First-principles data

According to BEEF-vdW, the (11-20) surface of Zr4GaPN2 in P-6m2 (8.3 Å film) has a work function Φ of 3.40 eV.
According to BEEF-vdW, the (10-10) surface of BaTiBi3 in P63/mmc (19.5 Å film) has a work function Φ of 3.84 eV.
At the r²SCAN level, the (001) Ge6MoTi2 surface in C222 (13.4 Å thick) shows a work function Φ of 3.98 eV.
At the r²SCAN level, the (001) AlLaPt surface in Pnma (3.9 Å thick) shows a work function Φ of 2.27 eV.